{"formula": "Mg-substituted polar orthorhombic Hf0.5Zr0.5O2 with Mg on 6.25% of cation sites and 3.12% of the O sites vacant to compensate it", "case": "stress-free, one SQS (Hf15Zr15Mg2O62), homogeneous switching, polar layers become spacers and spacers become polar", "xc": "r2SCAN+rVV10", "volume per cation site (at the transition state) [Å³]": 33.45, "theoretical band gap (at the transition state) [eV]": 4.31}
{"formula": "Sc-substituted polar orthorhombic Hf0.5Zr0.5O2 with Sc on 6.25% of cation sites and 1.56% of the O sites vacant to compensate it", "case": "(001) film, biaxial strain ε = -2%, one Hf15Zr15Sc2O63 quasirandom cell, lowest-lying unconstrained +P to −P path found, 32 f.u.", "xc": "r2SCAN+rVV10", "volume per cation site (at the transition state) [Å³]": 32.74, "theoretical band gap (at the transition state) [eV]": 4.05}
{"formula": "Gd,Nb-codoped polar orthorhombic ZrO2 (Pca2₁) with 12.5% Gd and 12.5% Nb on the cation sites", "case": "stress-free, one SQS (Zr24Gd4Nb4O64), homogeneous switching, polar layers become spacers and spacers become polar", "xc": "r2SCAN+rVV10", "remark": "4f levels left out", "volume per cation site (at the transition state) [Å³]": 34.64, "theoretical band gap (at the transition state) [eV]": 3.62}
{"formula": "wurtzite GaN containing 16.7 at.% scandium relative to total cations", "case": "(0001) film, biaxial strain ε = -3%, one Ga40Sc8N48 quasirandom cell, lowest-lying unconstrained +P to −P path found, 48 f.u.", "xc": "r2SCAN+rVV10", "volume per cation site (at the transition state) [Å³]": 23.20, "c/a ratio (at the transition state)": 1.734, "theoretical band gap (at the transition state) [eV]": 2.70}
{"formula": "t-phase (P42/nmc) ZrO2 with Gd and Ga dopants on 6.25% and 6.25% of the cation sites and compensating vacancies on 3.12% of the O sublattice", "case": "zero stress, one Zr28Gd2Ga2O62 special quasirandom structure (SQS)", "xc": "r2SCAN+rVV10", "volume per cation site [Å³]": 33.57}
{"formula": "tetragonal (P42/nmc) HfO2 with uncompensated vacancies on 3.12% of the O sites", "case": "clamped to the polar phase's (001) plane at -2% biaxial strain, in its own lowest orientation, Hf32O62 cell", "xc": "r2SCAN+rVV10", "volume per cation site [Å³]": 32.66, "mean in-plane stress (positive if tensile) [GPa]": -2.3}
{"formula": "Mg-substituted polar orthorhombic HfO2 with Mg on 3.12% of cation sites and 1.56% of the O sites vacant to compensate it", "case": "(001) film, -3% epitaxial strain, one Hf31MgO63 SQS supercell", "xc": "r2SCAN+rVV10", "volume per cation site [Å³]": 31.78, "mean polar displacement of the anions from their fluorite sites [Å]": 0.295, "mean in-plane stress (positive if tensile) [GPa]": -15.7}
{"formula": "layered hexagonal GaN doped with 50 cat% Sc, held flat", "case": "pinned to the wurtzite polymorph's (0001) surface mesh, biaxial in-plane strain of 0%, cation disorder from a single Ga24Sc24N48 SQS", "xc": "r2SCAN+rVV10", "volume per cation site [Å³]": 23.29, "c/a ratio": 1.389, "mean in-plane stress (positive if tensile) [GPa]": -17.3}
{"formula": "polar orthorhombic HfO2 (space group 29) with a cation-site Ce fraction of 6.25%", "case": "ε = -1% (biaxial), (111) film, Hf30Ce2O64 SQS supercell, uniform P reversal, oxygen moving across the cation planes via a Pbcm structure", "xc": "r2SCAN+rVV10", "volume per cation site (at the transition state) [Å³]": 32.68, "theoretical band gap (at the transition state) [eV]": 2.34}
{"formula": "antipolar orthorhombic (Pbca) HfO2 with Al on 12.5% of the cation sites and compensating vacancies on 3.12% of the O sites, with the dopants filling adjacent cation planes in turn, normal to the polar phase's a axis", "case": "stress-free, Hf28Al4O62 cell", "xc": "r2SCAN+rVV10", "volume per cation site [Å³]": 32.16}
{"formula": "Cr-substituted Pbca Hf0.5Zr0.5O2 (antipolar orthorhombic), Cr/(all cations) = 6.25%, compensating O vacancy site fraction = 1.56%", "case": "zero stress, one Hf15Zr15Cr2O63 special quasirandom structure (SQS)", "xc": "r2SCAN+rVV10", "volume per cation site [Å³]": 32.99, "net spin moment of the cell (from a start with parallel spins) [μB]": 6}
{"formula": "Ca-substituted polar orthorhombic ZrO2 with Ca on 9.38% of cation sites and 4.69% of the O sites vacant to compensate it", "case": "fully relaxed, one Zr29Ca3O61 SQS, lowest unconstrained polarization switching pathway found for 32 f.u.", "xc": "r2SCAN+rVV10", "remark": "the polar phase is strongly distorted", "volume per cation site (at the transition state) [Å³]": 34.47, "theoretical band gap (at the transition state) [eV]": 3.96}
{"formula": "In-substituted m-phase HfO2 (P21/c) with an In cation fraction of 6.25% and a compensating O-vacancy fraction of 1.56%", "case": "epitaxially strained to the (111) plane of the polar phase at 0% biaxial strain, in its own lowest-energy orientation, single Hf30In2O63 SQS", "xc": "r2SCAN+rVV10", "remark": "the monoclinic phase is strongly distorted", "volume per cation site [Å³]": 35.02, "mean in-plane stress (positive if tensile) [GPa]": 2.7}
{"formula": "monoclinic Hf0.5Zr0.5O2 (P21/c)", "case": "epitaxially strained to the (011) plane of the polar phase at -3% biaxial strain, in its own lowest-energy orientation, single Hf16Zr16O64 SQS", "xc": "r2SCAN+rVV10", "volume per cation site [Å³]": 35.02, "mean in-plane stress (positive if tensile) [GPa]": 1.1}
{"formula": "wurtzite GaN co-doped with Mg on 8.33% of cation sites and O on 8.33% of anion sites", "case": "zero stress, one Ga44Mg4N44O4 SQS supercell, coherent switching path through the planar layered-hexagonal structure", "xc": "r2SCAN+rVV10", "volume per cation site (at the transition state) [Å³]": 22.19, "c/a ratio (at the transition state)": 1.399, "theoretical band gap (at the transition state) [eV]": 1.92}
{"formula": "wurtzite GaN containing 2.08 at.% boron relative to total cations", "case": "zero stress, one Ga47BN48 SQS supercell, coherent switching path through the planar layered-hexagonal structure", "xc": "r2SCAN+rVV10", "volume per cation site (at the transition state) [Å³]": 22.19, "c/a ratio (at the transition state)": 1.457, "theoretical band gap (at the transition state) [eV]": 2.00}
{"formula": "wurtzite AlN containing 33.3 at.% scandium relative to total cations", "case": "(0001) film, biaxial strain ε = 0%, one Al32Sc16N48 quasirandom cell, lowest-lying unconstrained +P to −P path found, 48 f.u.", "xc": "r2SCAN+rVV10", "volume per cation site (at the transition state) [Å³]": 23.17, "c/a ratio (at the transition state)": 1.543, "theoretical band gap (at the transition state) [eV]": 3.39}
{"formula": "Mg-Ta co-doped wurtzite GaN with 8.33% Mg and 4.17% Ta on the cation sites", "case": "zero stress, one Ga42Mg4Ta2N48 special quasirandom structure (SQS)", "xc": "r2SCAN+rVV10", "volume per cation site [Å³]": 23.06, "c/a ratio": 1.621, "mean internal parameter u": 0.3778}
{"formula": "La-substituted polar orthorhombic Hf0.5Zr0.5O2 with La on 6.25% of cation sites and 1.56% of the O sites vacant to compensate it", "case": "biaxially strained (-1%) (001) film, single Hf15Zr15La2O63 SQS, coherent polarization reversal by exchange of the polar and nonpolar spacer layers", "xc": "r2SCAN+rVV10", "volume per cation site (at the transition state) [Å³]": 33.72, "theoretical band gap (at the transition state) [eV]": 4.07}
{"formula": "non-polar orthorhombic (Pbcn) HfO2 with Y on 3.12% of the cation sites, Gd on 3.12% of the cation sites and compensating vacancies on 1.56% of the O sites", "case": "stress-free, one quasi-random Hf30YGdO63 cell", "xc": "r2SCAN+rVV10", "volume per cation site [Å³]": 36.39}
{"formula": "Be-Si co-doped wurtzite AlN with 12.5% Be and 12.5% Si on the cation sites", "case": "fully relaxed, one Al36Be6Si6N48 SQS, lowest unconstrained polarization switching pathway found for 48 f.u.", "xc": "r2SCAN+rVV10", "volume per cation site (at the transition state) [Å³]": 20.20, "c/a ratio (at the transition state)": 1.626, "theoretical band gap (at the transition state) [eV]": 3.91}
{"formula": "Be-substituted polar orthorhombic Hf0.5Zr0.5O2 with Be on 3.12% of cation sites and 1.56% of the O sites vacant to compensate it", "case": "(001) film, +2% epitaxial strain, one Zr16Hf15BeO63 SQS supercell", "xc": "r2SCAN+rVV10", "volume per cation site [Å³]": 34.52, "mean polar displacement of the anions from their fluorite sites [Å]": 0.214, "mean in-plane stress (positive if tensile) [GPa]": 8.0}
{"formula": "wurtzite Al0.75Sc0.25N containing 16.7 at.% lanthanum relative to total cations", "case": "zero stress, one Al28Sc12La8N48 special quasirandom structure (SQS)", "xc": "r2SCAN+rVV10", "volume per cation site [Å³]": 25.51, "c/a ratio": 1.548, "mean internal parameter u": 0.3928}
{"formula": "Mg-Si co-doped wurtzite GaN with 4.17% Mg and 4.17% Si on the cation sites", "case": "fully relaxed, one Ga44Mg2Si2N48 SQS, lowest unconstrained polarization switching pathway found for 48 f.u.", "xc": "r2SCAN+rVV10", "volume per cation site (at the transition state) [Å³]": 23.06, "c/a ratio (at the transition state)": 1.645, "theoretical band gap (at the transition state) [eV]": 2.14}